Calculated properties

reaction SeO2Cl(g) → SeO2(g) + Cl(g) by B2GP-PLYP-D3(BJ)//ωB97X-D3(BJ) (remark: not checked against measurements) => bond dissociation energy at 0 K 0.43 eV
gas-phase dissociation InMe(NMe2)2 → In(NMe2)2 + CH3 by B2GP-PLYP-D3(BJ)//ωB97X-D3(BJ) (remark: not checked against measurements) => bond dissociation energy at 0 K 2.59 eV
vapor-phase SnO(OH)2 splitting into neutral SnO(OH) and OH fragments by CCSD(T)//ωB97X-D3(BJ) (remark: not checked against measurements) => bond dissociation energy at 0 K 3.13 eV
reaction SbFCl2(g) → SbFCl(g) + Cl(g) by r2SCAN-D4//ωB97X-D3(BJ) (remark: not checked against measurements) => bond dissociation energy at 0 K 3.52 eV
reaction SiFBrI2(g) → SiFBrI(g) + I(g) by B2GP-PLYP-D3(BJ)//ωB97X-D3(BJ) (remark: not checked against measurements) => bond dissociation energy at 0 K 3.03 eV
gas-phase dissociation Si(NEt2)(OMe)2 → Si(OMe)2 + NEt2 by r2SCAN-D4//ωB97X-D3(BJ) (remark: not checked against measurements) => bond dissociation energy at 0 K 1.95 eV
the gas-phase dissociation Hf(OEt) → Hf + OEt by B2GP-PLYP-D3(BJ)//ωB97X-D3(BJ) (remark: not checked against measurements; an atom's spin-orbit lowering may be too small; a structure keeps a stray imaginary mode) => bond dissociation energy at 0 K 5.31 eV
gas-phase dissociation BCl2(StBu) → BCl(StBu) + Cl by ωB97M-V//ωB97X-D3(BJ) (remark: not checked against measurements) => bond dissociation energy at 0 K 5.02 eV
gas-phase dissociation CH2tBu → tBu + CH2, parent molecule: neopentyl radical by r2SCAN-D4//ωB97X-D3(BJ) (remark: not checked against measurements) => bond dissociation energy at 0 K 3.71 eV
gas-phase dissociation Me2S → SMe + CH3, parent molecule: dimethyl sulfide by PBE0-D3(BJ)//ωB97X-D3(BJ) (remark: not checked against measurements) => bond dissociation energy at 0 K 3.04 eV
the gas-phase dissociation GeMe2(vinyl) → GeMe(vinyl) + CH3 by ωB97M-V//ωB97X-D3(BJ) (remark: not checked against measurements) => bond dissociation energy at 0 K 1.94 eV
reaction ReO2Cl2(g) → ReO2Cl(g) + Cl(g) by B2GP-PLYP-D3(BJ)//ωB97X-D3(BJ) (remark: not checked against measurements) => bond dissociation energy at 0 K 3.22 eV
gas-phase dissociation MoCp(OH) → MoCp + OH by B2GP-PLYP-D3(BJ)//ωB97X-D3(BJ) (remark: not checked against measurements) => bond dissociation energy at 0 K 5.52 eV
gas-phase dissociation HfMe → Hf + CH3 by B2GP-PLYP-D3(BJ)//ωB97X-D3(BJ) (remark: not checked against measurements; an atom's spin-orbit lowering may be too small) => bond dissociation energy at 0 K 2.93 eV
gas-phase dissociation AuMe2(PMe3) → AuMe(PMe3) + CH3 by ωB97M-V//ωB97X-D3(BJ) (remark: not checked against measurements) => bond dissociation energy at 0 K 0.21 eV
vapor-phase RuI2(CO)3 splitting into neutral RuI2(CO)2 and CO fragments by ωB97M-V//ωB97X-D3(BJ) (remark: not checked against measurements) => bond dissociation energy at 0 K 1.24 eV